Formula	Space group	Case	Method	Surface energy per unit area [J/m2]
KZr4Ge4Sb2Te2	I4/mmm	(001) surface	r2SCAN+rVV10	0.45
Hf₃TaWSi₃N	P6̄c2	(112̄0)-oriented surface	r2SCAN	2.28
titanium(IV) fluoride (TiF₄)	I4₁/a	(101)-oriented surface	r2SCAN+U+rVV10	0.26
double perovskite Ba₂NiMoO₆	-	(210)-oriented surface	r2SCAN+U	1.14